B3LYP-D4/C-PCM predicts that the transition state in the aqueous cleavage of the Ge-H bond of Ge(GeH3)3-H (a cluster model of germanium) by HF2⁻ with NH4⁺ (3 further explicit waters, etchant at 1 mol/L, its parts already together, direct path with no adduct; at this point: Ge-F forms, Ge-H breaks and H transfer) has a Ge-H distance (bond to the leaving group) of 1.941 Å, a magnitude of the imaginary frequency of 521 cm-1, a Ge-F distance (forming bond) of 2.066 Å and an angle between the forming bond and the bond to the leaving group of 176 degrees.